- the product complex of the gas-phase ligand exchange Rh(CH2CHCH2)3 + SiH(CH3)3 → RhH(CH2CHCH2)2 + Si(CH2CHCH2)(CH3)3, singlet: r2SCAN-D4//ωB97X-D3(BJ) (remark: not checked against measurements) enthalpy minus the summed enthalpies of the isolated reactants, all at 298 K -23.6 kJ mol⁻¹
- hydroxylated (1̄11) face of monoclinic-phase ZrO₂ bearing 4.5 bridging OH groups per square nanometer, Si atom (in C3H9Si; bonded to 3 C, and to O of the surface) of the adsorbed product of the step O-H* + SiMe3(NMe2) → O-SiMe3* + HNMe2, surface concentration Γ = 0.75 nm⁻²: HSE06 ΔSCF on r2SCAN+rVV10 geometries (remark: not checked against measurements; the product may have lower forms) Si 2p3/2 core-level shift relative to Si bonded to N and 3 C in gas-phase SiMe3(NMe2) -0.38 eV
- α-cristobalite SiO2(101) with 4.9 single silanols per nm², Hf atom (in C9H17HfN2; bonded to 2 N and 5 C, and to O of the surface) of the adsorbed product of the step O-H* + HfCp(NMe2)3 → O-Hf(C5H5)(NMe2)2* + HNMe2, coverage 0.61 per nm²: r2SCAN ΔSCF on r2SCAN+rVV10 geometries (remark: its lab check passed, but had no case like this; its calibration, in a metal, may not carry over; the product may have lower forms; less sure for a transition metal in a compound) Hf 4f7/2 core-electron binding energy (CEBE) from the adsorbate-free substrate's vacuum level on a scale anchored to one measured line 21.33 eV
- alpha-aluminum oxide (R3̄c, #167), C-C pair (CAl–CAl), charge +2, Ci symmetry, local vibrational mode: the highest of 6, shared by the defect's C and C: PBEsol at r2SCAN's lattice (remark: its lab check passed, but had no case like this) ω_harm 1484 1/cm